We ran r2SCAN on ordered ZrPtSi0.75Ge0.25 (No. 6) and found that its average distance between Si and its 9 nearest neighbours is 2.672 Å and its average distance between Ge and its 9 nearest neighbours is 2.712 Å.

We ran r2SCAN on ordered ZrIrSi0.5Ge0.5 (No. 31) and found that its average distance between Si and its 9 nearest neighbours is 2.662 Å.

When ordered ScMnSi0.75Ge0.25 (No. 6) is calculated with r2SCAN, the average distance between Si and its 9 nearest neighbours is 2.691 Å and the average distance between Ge and its 9 nearest neighbours is 2.720 Å.

When Ti3MoCo2SiGe2 (No. 6) is calculated with r2SCAN, the average distance between Si and its 9 nearest neighbours is 2.528 Å and the average distance between Ge and its 9 nearest neighbours is 2.545 Å.

When ordered ZrMoSi0.75Ge0.25 (No. 6) is calculated with r2SCAN, the average distance between Si and its 9 nearest neighbours is 2.701 Å and the average distance between Ge and its 9 nearest neighbours is 2.733 Å.